Relaxed structures from a DFT study of the recoil ejection of Si(OH)2 from the surface of initially bare α-quartz SiO2(0001), closed by siloxane bridges, then modified (added HF: 4.9 per nm²)

They can include metastable forms, forms that only their symmetry keeps from distorting, and reference structures, such as a clean host or a free molecule. Many lattices were held, and may come from another functional. Learned potentials proposed many of the starting structures, and made any amorphous part.

A slab (7 F, 21 H, 77 O and 35 Si atoms), relaxed in PBEsol with the first 56 atoms held:
140
Lattice="12.8783 0 0 -6.4392 11.153 0 0 0 23.6" pbc="T T F"
O 4.898 0.035 2
H 0.004 0.703 2.009
O 0.299 1.628 2
H 8.283 2.296 2.009
O 8.578 3.221 2
H 3.683 3.89 2.009
O 3.978 4.815 2
H -0.916 5.483 2.009
O -0.621 6.408 2
H 7.363 7.076 2.009
O 7.658 8.001 2
H 2.764 8.669 2.009
O 3.058 9.595 2
H -1.836 10.263 2.009
H 6.634 0.006 2.192
H 2.035 1.599 2.192
H 10.314 3.192 2.192
H 5.714 4.786 2.192
H 1.115 6.379 2.192
H -3.484 7.972 2.192
H 4.794 9.565 2.192
O 7.541 0.274 2.441
O 2.942 1.867 2.441
O -1.658 3.46 2.441
O 6.621 5.053 2.441
O 2.022 6.647 2.441
O -2.578 8.24 2.441
O 5.701 9.833 2.441
Si 4.106 0.968 3.098
Si -0.493 2.562 3.098
Si 7.786 4.155 3.098
Si 3.187 5.748 3.098
Si -1.413 7.341 3.098
Si 6.866 8.935 3.098
Si 2.267 10.528 3.098
O 9.677 0.513 3.697
O 5.077 2.107 3.697
O 0.478 3.7 3.697
O 8.757 5.293 3.697
O 4.157 6.887 3.697
O -0.442 8.48 3.697
O -5.042 10.073 3.697
O -0.869 1.538 4.291
O 7.41 3.131 4.291
O 2.81 4.724 4.291
O -1.789 6.317 4.291
O 6.49 7.911 4.291
O 1.891 9.504 4.291
O -2.709 11.097 4.291
Si 10.744 0.739 4.89
Si 6.144 2.333 4.89
Si 1.545 3.926 4.89
Si -3.054 5.519 4.89
Si 5.225 7.113 4.89
Si 0.625 8.706 4.89
Si -3.974 10.299 4.89
O 6.642 0.935 5.545
O 2.026 2.506 5.502
O 10.3 4.102 5.512
O 5.721 5.705 5.519
O 1.114 7.286 5.5
O -3.469 8.883 5.494
O 4.785 10.481 5.526
O 10.065 1.582 6.113
O 5.435 3.18 6.089
O 0.852 4.759 6.104
O 9.124 6.341 6.096
O 4.514 7.946 6.09
O -0.038 9.545 6.111
O -4.689 11.124 6.092
Si 1.72 1.465 6.71
Si 10.036 3.076 6.742
Si 5.41 4.668 6.73
Si 0.802 6.258 6.719
Si -3.804 7.842 6.695
Si 4.485 9.431 6.733
Si -0.075 11.032 6.752
O 7.584 8.054 7.287
O 4.885 0.061 7.394
O 0.271 1.704 7.394
O 3.963 4.934 7.415
O -0.666 6.501 7.361
O 3.022 9.652 7.399
O 8.598 3.292 7.469
O 7.475 0.09 7.931
O 2.845 1.658 7.862
O -1.702 3.325 7.876
O 6.528 4.847 7.898
O 1.896 6.467 7.9
O -2.726 8.035 7.889
O 5.589 9.612 7.911
Si 4.129 0.941 8.526
Si -1.405 7.359 8.528
Si 6.909 8.883 8.509
Si -0.427 2.6 8.557
Si 7.815 4.162 8.594
Si 3.218 5.815 8.563
Si 2.316 10.489 8.598
O 5.149 2.087 9.054
O 4.178 6.98 9.143
O -0.435 8.516 9.103
O -4.932 9.99 9.06
O 9.819 0.374 9.246
O 0.629 3.672 9.161
O 8.772 5.313 9.219
O 6.539 7.888 9.737
O 3.703 0.064 9.82
O -0.877 1.702 9.821
O 2.835 4.89 9.844
O -1.783 6.399 9.784
O 1.84 9.549 9.83
O 7.342 3.243 9.861
Si 10.874 0.722 10.428
Si 6.03 2.448 10.355
Si 1.641 3.949 10.395
Si -2.964 5.473 10.354
Si 5.193 7.261 10.385
Si 0.539 8.76 10.385
Si -4.008 10.339 10.355
F 10.52 4.057 10.738
O 2.337 2.602 11.022
F 5.597 5.823 11.007
F 1.014 7.359 10.961
O -3.481 8.967 11.035
F 6.514 1.098 11.075
O 5.252 10.615 11.072
H 6.226 10.818 11.247
H 3.293 2.731 11.273
O 1.494 0.07 11.376
H 1.702 1.052 11.358
O 5.095 3.204 11.459
H 5.166 4.188 11.482
H 4.759 9.102 11.531
F 10.047 1.421 11.591
F 0.831 4.654 11.561
O 4.574 8.119 11.585
H -2.661 8.993 11.565
O -0.245 9.524 11.582
H -0.189 10.503 11.588
F 9.308 6.066 11.687

A slab (7 F, 21 H, 77 O and 35 Si atoms), relaxed in RPBE with the first 56 atoms held:
140
Lattice="12.8783 0 0 -6.4392 11.153 0 0 0 23.6" pbc="T T F"
O 4.898 0.035 2
H 0.004 0.703 2.009
O 0.299 1.628 2
H 8.283 2.296 2.009
O 8.578 3.221 2
H 3.683 3.89 2.009
O 3.978 4.815 2
H -0.916 5.483 2.009
O -0.621 6.408 2
H 7.363 7.076 2.009
O 7.658 8.001 2
H 2.764 8.669 2.009
O 3.058 9.595 2
H -1.836 10.263 2.009
H 6.634 0.006 2.192
H 2.035 1.599 2.192
H 10.314 3.192 2.192
H 5.714 4.786 2.192
H 1.115 6.379 2.192
H -3.484 7.972 2.192
H 4.794 9.565 2.192
O 7.541 0.274 2.441
O 2.942 1.867 2.441
O -1.658 3.46 2.441
O 6.621 5.053 2.441
O 2.022 6.647 2.441
O -2.578 8.24 2.441
O 5.701 9.833 2.441
Si 4.106 0.968 3.098
Si -0.493 2.562 3.098
Si 7.786 4.155 3.098
Si 3.187 5.748 3.098
Si -1.413 7.341 3.098
Si 6.866 8.935 3.098
Si 2.267 10.528 3.098
O 9.677 0.513 3.697
O 5.077 2.107 3.697
O 0.478 3.7 3.697
O 8.757 5.293 3.697
O 4.157 6.887 3.697
O -0.442 8.48 3.697
O -5.042 10.073 3.697
O -0.869 1.538 4.291
O 7.41 3.131 4.291
O 2.81 4.724 4.291
O -1.789 6.317 4.291
O 6.49 7.911 4.291
O 1.891 9.504 4.291
O -2.709 11.097 4.291
Si 10.744 0.739 4.89
Si 6.144 2.333 4.89
Si 1.545 3.926 4.89
Si -3.054 5.519 4.89
Si 5.225 7.113 4.89
Si 0.625 8.706 4.89
Si -3.974 10.299 4.89
O 2.027 2.517 5.549
O 1.113 7.294 5.538
O -3.475 8.89 5.539
O 6.638 0.936 5.572
O 10.306 4.11 5.551
O 5.715 5.711 5.561
O 4.782 10.486 5.559
O 10.06 1.586 6.123
O 5.442 3.182 6.109
O 0.851 4.766 6.115
O 9.127 6.351 6.11
O 4.518 7.953 6.107
O -0.047 9.549 6.123
O -4.68 11.135 6.109
Si 1.745 1.468 6.772
Si 10.048 3.074 6.788
Si 5.428 4.665 6.785
Si 0.824 6.258 6.77
Si -3.777 7.842 6.757
Si 4.503 9.434 6.782
Si -0.068 11.033 6.794
O 7.631 8.041 7.424
O 4.911 0.066 7.497
O 0.305 1.686 7.503
O 8.617 3.283 7.549
O 3.992 4.901 7.521
O -0.627 6.484 7.476
O 3.056 9.644 7.505
O 2.88 1.66 7.928
O -1.687 3.3 7.936
O 1.942 6.465 7.941
O -2.674 8.034 7.942
O 5.628 9.624 7.949
O 7.495 0.087 7.97
O 6.56 4.843 7.953
Si 4.148 0.939 8.644
Si -1.379 7.348 8.644
Si 6.924 8.898 8.619
Si -0.424 2.577 8.664
Si 7.833 4.152 8.687
Si 3.233 5.794 8.664
Si 2.321 10.497 8.688
O 5.146 2.09 9.232
O -4.945 10.025 9.21
O 9.785 0.425 9.348
O 0.598 3.677 9.295
O 8.776 5.313 9.338
O 4.192 6.959 9.274
O -0.419 8.506 9.262
O 3.707 0.055 9.941
O -0.885 1.681 9.944
O -1.787 6.395 9.909
O 6.515 7.944 9.879
O 1.847 9.575 9.949
O 7.374 3.226 9.963
O 2.809 4.887 9.958
Si 6.084 2.417 10.517
Si 1.595 3.981 10.545
Si -2.988 5.498 10.509
Si 5.207 7.228 10.529
Si 0.576 8.744 10.539
Si -3.994 10.322 10.511
Si 10.811 0.76 10.568
F 10.496 4.094 10.97
F 5.7 5.795 11.114
F 1.111 7.342 11.087
O -3.468 8.908 11.131
F 6.614 1.047 11.191
O 2.258 2.634 11.231
O 5.099 10.618 11.277
H 3.198 2.739 11.497
H 6.052 10.756 11.492
H 1.689 0.974 11.617
O -4.877 11.147 11.638
F 9.972 1.506 11.709
O 5.214 3.136 11.707
F 0.768 4.717 11.697
H 5.3 4.107 11.783
F 9.247 6.124 11.827
O 4.549 7.985 11.798
H -2.746 8.927 11.782
H 4.601 8.969 11.78
O -0.184 9.449 11.803
H -0.16 10.421 11.84
